First-principles data

| Compound | Space group | Case | Functional | Remark | Result |
|---|---|---|---|---|---|
| orthorhombic Pt2Mo2NbW3 | I2_12_12_1, orthorhombic | - | PBEsol | - | DOS near EF (about ±0.4 eV) 0.874 states/eV per atom |
| cubic Re7U4Si6 | Im-3m, cubic | v_U⁰, 34-atom cell | PBEsol | - | DOS near EF (about ±0.4 eV) 0.883 states/eV per atom |
| tetragonal Zn2Y2Ca(101) | P4/mbm, tetragonal | 11.8 Å film | LDA | - | DOS near EF (about ±0.2 eV) 1.259 states/eV per atom |
| tetragonal Ni4PdCo2Fe | P-4m2, tetragonal | Ni_Fe⁰, 32-atom cell, from the pure elements | r2SCAN | - | formation energy 0.56 eV |
| monoclinic CuNi2Fe3 | C2, monoclinic | - | rVV10 | doubtful: it includes the strain energy of another functional's geometry | E_form 0.08 eV per atom |
| rhombohedral Cu2Ir3(0001) | R-3m, rhombohedral | 10.7 Å film | MACE-MPA-0 (machine-learned potential) | - | surface energy σ 2.06 J/m² |
| Rb2KTlBr4 | P2/m | neutral Br vacancy (next to 2 K, 3 Rb and 1 Tl), 32-atom cell | r2SCAN | - | calculated largest energy gap near the Fermi level 3.005 eV; calculated occupied-unoccupied gap 0.789 eV |
| monoclinic AgCu3Br2Cl6 | Cm, monoclinic | - | HSE06+D3(BJ) | doubtful: a missing or small moment may come from starting with too little spin, or none | calculated energy band gap 0.00 eV |
| HfTiSe4 | Imma | (110) surface, 12.9 Å film | HSE06 | - | VBM depth below vacuum 5.86 eV |
| orthorhombic Al6CuCo5(010) | Cmmm, orthorhombic | 18.2 Å film | LDA | - | E_vac − EF 4.77 eV |
| tetragonal NiPd4Fe4(001) | I4/mmm, tetragonal | 3.6 Å film | HISS | doubtful: the run may have ended in a false, metastable or unconverged electronic or spin state | E_vac − EF 4.48 eV |
| triclinic InLu3S2O4 | P1, triclinic | - | MACE-MPA-0 (machine-learned potential) | - | atomic volume 17.0 Å3/atom |
| hexagonal Al3IrNb2 | P6_3/mmc, hexagonal | - | r2SCAN | - | atomic volume 15.5 Å3/atom |
| PtCoSr2O6 | - | slab cut parallel to the (100) plane, about 8 Å thick | r2SCAN | - | total magnetic moment per atom 0.44 μ_B/atom |
| rhombohedral In2Sc2Y3N7 | R3m, rhombohedral | Y_Sc⁰ (site 2 of 2), 42-atom cell, from the pure elements | HSE06 | doubtful: it includes the strain energy of another functional's geometry | formation energy 0.24 eV |
| Pt10NiPd | Cm | - | LDA | - | DOS near EF (about ±0.4 eV) 1.663 states/eV per atom; spin polarization near the Fermi level -9.44 %; highest spin moment of any atom 0.652 Bohr magnetons |
| Sc2ZrN3 | - | (001) film, about 10 Å thick ({110} on the underlying cubic axes), with Al for the outermost Sc | HSE06 | - | E_vac − EF 4.40 eV |
| Hf2MoZn2 | Cmmm | - | BEEF-vdW | doubtful: it includes the strain energy of another functional's geometry | E_form -0.09 eV per atom |
| trigonal CdGeTeO6 | P312, trigonal | Te_i⁰, 27-atom cell, from the pure elements | r2SCAN | - | formation energy 5.07 eV |
| Sc3Ti5N8 | R-3m | neutral N vacancy (next to 3 Sc and 3 Ti), 32-atom cell, from the pure elements | PBEsol | - | formation energy 3.63 eV |
| trigonal TaHfN2 | P-3m1, trigonal | - | PET-MAD-S 1.6 (machine-learned potential) | - | E_form -1.29 eV per atom |
| Co4Ni | - | (110) film, about 8 Å thick ({210} on the underlying cubic axes) | PBEsol+DMFT | - | calculated energy band gap 0.00 eV |
| scheelite-type SrMoO4 | I41/a | H substituting for O, 2.5% H | HISS | doubtful | calculated largest energy gap near the Fermi level 3.145 eV |
| orthorhombic Sn2InAg7Au2 | Amm2, orthorhombic | v_Sn⁰ (next to 6 Ag, 2 In and 4 Sn), 36-atom cell | r2SCAN | - | average outward displacement of the defect's nearest neighbors -0.076 Å; maximum host-atom displacement Δr_max 0.177 Å |
| cubic Al2ScLa | Fm-3m, cubic | v_La⁰, 32-atom cell, from the pure elements | HSE06 | doubtful: it includes the strain energy of another functional's geometry | formation energy 1.01 eV |
| monoclinic Al5Mo | C2/c, monoclinic | Co_Al (next to 9 Al and 3 Mo), 1 in 30 | PBEsol | - | substitution energy 0.15 eV |
| SrPd2Bi2 | P-1 | neutral Sr-on-Bi antisite (4-fold site), 30-atom cell, from the pure elements | PET-OMAD-S (machine-learned potential) | - | formation energy -0.09 eV |
| monoclinic AgCr2S4 | C2/m, monoclinic | - | LDA | - | calculated energy band gap 0.00 eV |
| BaMg5Al2 | Immm | Zn substituting for Al, 1 in 16 | MS-PBEl | - | DOS near EF (about ±0.4 eV) 0.416 states/eV per atom |
| orthorhombic ordered Ba0.75Ca0.25S | Cmmm, orthorhombic | - | GAM | - | hole effective mass (harmonic mean over directions) 0.645 m₀; modulus of rigidity (Hill average) 25.74 GPa; E_Hill 64.25 GPa; highest zone-center phonon frequency of the computed cell 246.2 cm^-1; Poisson's ratio (Hill) 0.248; longitudinal sound velocity vl (polycrystalline) 4.481 km s⁻¹ |
| FeNi2 | P-62m | neutral H interstitial, 27-atom cell, Fe-rich | r2SCAN | - | formation energy 0.17 eV |
| Ca2IrCuN | P4/mmm | neutral Cu interstitial, 30-atom cell | r2SCAN+SOC | - | DOS near EF (about ±0.4 eV) 0.347 states/eV per atom |